First-principles data

According to dielectric-dependent PBE0, a film of a-Zr<sub>0.8</sub>Al<sub>0.2</sub>O<sub>1.9</sub> on Ge (remark: a learned potential made the glass; this method failed its lab check) has a calculated insulator band gap of 5.797 eV.

According to dielectric-dependent PBE0, a film of a-Zr<sub>0.8</sub>Ti<sub>0.2</sub>O<sub>2</sub> on GaN (remark: a learned potential made the glass) has a calculated insulator band gap of 5.281 eV.

According to dielectric-dependent PBE0, a film of a-Al<sub>0.8</sub>Si<sub>0.2</sub>O<sub>0.97</sub>N<sub>0.42</sub> on Si (remark: a learned potential made the glass; this method failed its lab check) has a calculated insulator band gap of 5.904 eV.

According to dielectric-dependent PBE0, a film of a-B<sub>0.8</sub>Ba<sub>0.2</sub>O<sub>1.4</sub> on single-layer WSe<sub>2</sub> (remark: a learned potential made the glass; this method failed its lab check) has a calculated insulator band gap of 8.386 eV.

At the dielectric-dependent PBE0 level, a film of a-Ga<sub>0.8</sub>Mg<sub>0.2</sub>O<sub>1.4</sub> on GaN (remark: a learned potential made the glass) shows a calculated insulator band gap of 4.902 eV.

At the dielectric-dependent PBE0 level, a film of a-Ga<sub>0.5</sub>Si<sub>0.5</sub>O<sub>1.07</sub>N<sub>0.46</sub> on InSb (remark: a learned potential made the glass; this method failed its lab check) shows a calculated insulator band gap of 5.293 eV.

At the dielectric-dependent PBE0 level, amorphous Si0.9Y0.1O1.67N0.19 on 3C-SiC (remark: a learned potential made the glass; this method failed its lab check) shows a calculated insulator band gap of 7.878 eV.

At the dielectric-dependent PBE0 level, a film of a-Sn<sub>0.8</sub>Ta<sub>0.2</sub>O<sub>2.1</sub> on GaN (remark: a learned potential made the glass) shows a calculated insulator band gap of 3.803 eV.

At the dielectric-dependent PBE0 level, a film of a-BeO<sub>0.61</sub>N<sub>0.26</sub> on InGaSb<sub>2</sub> (remark: a learned potential made the glass; this method failed its lab check) shows a calculated insulator band gap of 6.585 eV.

According to dielectric-dependent PBE0, a film of a-Al<sub>0.8</sub>Tm<sub>0.2</sub>O<sub>1.5</sub> on GaAs (remark: a learned potential made the glass; this method failed its lab check; 4f levels left out) has a calculated insulator band gap of 6.916 eV.

According to dielectric-dependent PBE0, a film of a-Zr<sub>0.9</sub>Zn<sub>0.1</sub>O<sub>1.38</sub>N<sub>0.35</sub> on Si (remark: a learned potential made the glass; this method failed its lab check) has a calculated insulator band gap of 4.169 eV.

At the dielectric-dependent PBE0 level, a film of a-Mg<sub>0.9</sub>La<sub>0.1</sub>O<sub>1.05</sub> on 4H-SiC (remark: a learned potential made the glass) shows a calculated insulator band gap of 5.621 eV.

According to dielectric-dependent PBE0, a film of a-AlLaO<sub>3</sub> on Si (remark: a learned potential made the glass; this method failed its lab check) has a calculated insulator band gap of 6.142 eV.

According to dielectric-dependent PBE0, a film of a-Si<sub>2</sub>Tb<sub>2</sub>O<sub>7</sub> on InP (remark: a learned potential made the glass; this method failed its lab check; 4f levels left out) has a calculated insulator band gap of 7.243 eV.

According to dielectric-dependent PBE0, a film of a-B<sub>0.8</sub>Si<sub>0.2</sub>O<sub>0.64</sub>N<sub>0.64</sub> on GaAs (remark: a learned potential made the glass; this method failed its lab check) has a calculated insulator band gap of 6.926 eV.

At the dielectric-dependent PBE0 level, a film of a-La<sub>0.5</sub>Ta<sub>0.5</sub>O<sub>1.22</sub>N<sub>0.52</sub> on 4H-SiC (remark: a learned potential made the glass) shows a calculated insulator band gap of 4.250 eV.